gallium zinc oxide (amorphous, 1 Ga per 1 Zn), Ga atom (bonded to 4 O; 3.66 Å from the defect) at interstitial H (charge -1; as H on metal; nearest metals Zn at 1.6 Å, Ga at 2.2 Å, Ga at 2.4 Å, Ga at 2.9 Å and Ga at 3.0 Å)
functional: DFT (r2SCAN)
remark: not checked against measurements; a learned potential made the glass; usually not the lowest form at this charge; without the cell's charged background, about 0.2 eV higher per unit of positive charge; with the core hole its sign may differ
initial-state Ga 1s binding-energy shift (relative to its element's mean in the defect-free film): -0.13 eV
initial-state Ga 1s binding-energy shift (relative to the same atom without the defect): -0.03 eV

δ′-Al3Li in Pm-3m, #221, after r2SCAN structural relaxation
functional: LAK + Boltzmann transport with a constant mean free path
remark: not checked against measurements
transverse orbital magnetoresistance Δρ/ρ (averaged over three axes, with field times mean free path at 100 T nm): 0.64 %
transverse orbital magnetoresistance Δρ/ρ (averaged over three axes, with field times mean free path at 1000 T nm): 25 %
longitudinal orbital magnetoresistance Δρ/ρ (averaged over three axes, with field times mean free path at 100 T nm): 0.23 %
longitudinal orbital magnetoresistance Δρ/ρ (averaged over three axes, with field times mean free path at 1000 T nm): 7.4 %

gaseous Ti(MeCp)Cl3, name: trichloro(methylcyclopentadienyl)titanium
functional: ωB97M-V//ωB97X-D3(BJ)
remark: not checked against measurements
vertical ionization energy: 9.45 eV
adiabatic ionization energy: 8.99 eV
vertical electron affinity: 1.81 eV
adiabatic electron affinity: 2.35 eV
anion vertical detachment energy: 2.66 eV

silicon adatom on the silicon-terminated (110) face of Pt2Si (I4/mmm), ideal bulk truncation, energetically most favorable termination
functional: r2SCAN + transition-state theory with r2SCAN vibrations
remark: this method missed its lab check on pure metals' adatoms; the barrier is too low for transition-state theory
log10 of the defect's own diffusion coefficient in cm²/s at 300 °C (along [-110]): -4.8
log10 of the surface mass-transport diffusivity δD in cm³/s at 100 °C (along [-110], stoichiometric crystal): -35.5
log10 of the surface mass-transport diffusivity δD in cm³/s at 300 °C (along [-110], stoichiometric crystal): -26.9
log10 of the surface mass-transport diffusivity δD in cm³/s at 400 °C (along [-110], stoichiometric crystal): -24.5

fragmentation of adsorbed SiCl2N(CH3)2 into N(CH3)2 and SiCl2 adspecies on Si-terminated TaSi2(10-12)
functional: harmonic transition-state theory on optB88-vdW//rev-vdW-DF2
remark: the same calculation in rev-vdW-DF2 missed its lab check on barriers; the barrier may be far too high, as the path may not begin at the reactant's lowest pose
log10 of the forward rate constant in s⁻¹ (200 °C): 4.1
log10 of the forward rate constant in s⁻¹ (300 °C): 5.7
log10 of the forward rate constant in s⁻¹ (400 °C): 6.9
log10 of the backward rate constant in s⁻¹ (300 °C, per site at unit coverages): 7.7

monoclinic hafnium oxide, F atom occupying an O lattice site next to interstitial H, charge +1, spin 1/2, on the O site with 3 Hf at a mean 2.08 Å, about C1 symmetry, nucleus: Hf with 7 O at 2.10 to 2.23 Å and 1 H at 2.34 Å, with the most spin
functional: DD-PBE0 on HSE06 geometries
remark: hardly checked against measurements for such a metal; this charge is never the stable one; the orbital term is left out, and may be large; the isotropic part lacks core polarization
isotropic ¹⁷⁷Hf hyperfine coupling a: -8.41 MHz
axial ¹⁷⁷Hf hyperfine coupling b (A∥ = a + 2b): 7.51 MHz

the reaction SiF2CH3* → CH3* + SiF2* on Ni-terminated δ-Ni2Si(100) (axes b < a < c)
functional: rev-vdW-DF2
remark: not checked against measurements
reaction energy (each species adsorbed separately): 0.29 eV

t-phase (P42/nmc) ZrO2 with Gd and Si dopants on 12.5% and 6.25% of the cation sites and compensating vacancies on 3.12% of the O sublattice, no applied stress, one SQS realization with cell contents Zr26Gd4Si2O62
functional: r2SCAN+rVV10
remark: not checked against measurements; the tetragonal cell is distorted, and is tetragonal only on average
Hill bulk modulus: 203 GPa
Hill shear modulus: 55 GPa

p(2×2) asymmetric-dimer reconstruction of clean Si(100), surface Si atom (bonded to 3 Si, and to Cl of the adsorbate; 0.4 Å below the adsorbate-free surface's top heavy atom; one of 2 alike) beside intact adsorbed AlCl3, coverage = 0.85/nm2
functional: PBEsol ΔSCF on r2SCAN+rVV10 geometries
remark: its lab check passed, but had no case like this
core-level Si 2p3/2 binding energy (from the vacuum level of the adsorbate-free surface, calibrated to one measured line): 105.12 eV
core-level Si 2p3/2 binding-energy shift (relative to the substrate's own line): 0.78 eV

clean Cu(111), tetrakis(dimethylamido)hafnium adsorbed on a full inhibitor layer of iodoethane (bound by EtI → C2H5* + I*; 2.7 per nm²), less one molecule per cell,, 1.48 nm² periodic slab model
functional: optB88-vdW//r2SCAN+rVV10
remark: not checked against measurements
molecular adsorption energy (negative if bound): -1.22 eV

alpha-alumina, F atom occupying an O lattice site next to a vacant Al site, most stable geometry for each charge state
functional: DD-r2SCAN
remark: its two charges lie on unlike sites or axes; not checked against measurements
transition level above valence band (-1/-2): 2.83 eV
pressure coefficient of the transition level's height above the valence band (-1/-2): 5 meV/GPa
pressure coefficient of the transition level's depth below the conduction band (-1/-2): 46 meV/GPa

a 4-layer stack of H-MoTe2 in AbA CaC AcA CaC stacking, sites lettered from the bottom, anions in capitals
functional: optB86b-vdW
remark: not checked against measurements
valence band maximum relative to the vacuum above: -4.949 eV
conduction band minimum relative to the vacuum above: -4.119 eV

cubic CoSi2 (cobalt disilicide) in Fm-3m, #225, freestanding 0.71 nm thick membrane with (100) surface orientation, made, 5-atomic-layer slab, Si termination on both surfaces, ordered Cl overlayer adsorbed on the upper one at a coverage of 7.1 atoms/nm², 300 K, current ∥ [011]
functional: RPBE on rescaled r2SCAN geometries
remark: not checked against measurements
ballistic conductance per width: 7.04 G₀/nm
ballistic conductance per cross-sectional area: 0.760 ×10¹⁵ S/m²
ratio to the bulk's ballistic conductance per area: 0.970
ratio to the bulk's conductivity (at the same constant relaxation time): 0.808
ratio to the clean film's ballistic conductance (along the same crystal direction): 1.14

cubic Ir (iridium) in Fm-3m, #225, free-standing [111] NW (diameter 0.57 nm), 12 atoms per unit cell
functional: PBEsol on rescaled r2SCAN geometries
remark: functionals differ widely on its moments
largest atomic magnetic moment: 0.19 μB
lowest atomic magnetic moment (negative if opposed to the largest): -0.18 μB
net sum of the atomic magnetic moments (per 12-atom cell): 0.32 μB

a-InGaZnO (In:Ga:Zn = 1:2:1), O atom (bonded to 2 Ga and 1 Zn; 3.36 Å from the defect) at an O vacancy holding one H (charge +1; as H on metal; the missing O was bonded to 1 Ga and 3 Zn; nearest metals Zn at 1.7 Å, Zn at 1.9 Å, Zn at 2.1 Å, Ga at 2.7 Å and In at 3.5 Å)
functional: DFT (r2SCAN)
remark: such values missed their lab check; a learned potential made the glass
quadrupole coupling C_Q of ¹⁷O: 5.30 MHz
field-gradient asymmetry η: 0.67

a-InGaZnO4 (cooling rate 3 K/ps), O atom (bonded to 1 In, 1 Ga and 2 Zn; 2.65 Å from the defect) at an O vacancy holding one H (charge -1; as H on metal; the missing O was bonded to 2 Ga and 1 Zn; nearest metals Zn at 1.4 Å, Ga at 1.4 Å, Ga at 2.0 Å, Zn at 3.4 Å and Zn at 3.7 Å)
functional: DFT (r2SCAN)
remark: not checked against measurements; a learned potential made the glass; it may ionize in a larger cell; metals trap two of the electrons, and in HSE06 such forms are almost never as stable as charge +1; without the cell's charged background, about 0.2 eV higher per unit of positive charge; with the core hole its sign may differ
initial-state O 1s binding-energy shift (relative to its element's mean in the defect-free film): 0.11 eV
initial-state O 1s binding-energy shift (relative to the same atom without the defect): 0.38 eV